Simulation summary

Ta4Rh (space group I4/m) was studied in r2SCAN, where its elastic tensor component C11 equals 320 GPa, its elastic tensor component C12 equals 181 GPa, its elastic tensor component C13 equals 174 GPa, its elastic tensor component C33 equals 320 GPa, its elastic tensor component C44 equals 70.8 GPa and its elastic tensor component C66 equals 87.4 GPa.
TaWTe4 (space group Cm) was studied in r²SCAN+rVV10, where its elastic tensor component C46 equals -17.4 GPa.
orthorhombic Mn (space group No. 63) was studied in r2SCAN, where its elastic tensor component C44 equals 39.1 GPa, its elastic tensor component C55 equals 46.2 GPa and its elastic tensor component C66 equals 51.1 GPa.
tetragonal Hf2FeNiBi2 (space group No. 122) was studied in r2SCAN, where its elastic tensor component C11 equals 249 GPa, its elastic tensor component C12 equals 70.4 GPa, its elastic tensor component C13 equals 71.2 GPa, its elastic tensor component C33 equals 252 GPa, its elastic tensor component C44 equals 58.8 GPa and its elastic tensor component C66 equals 56.5 GPa.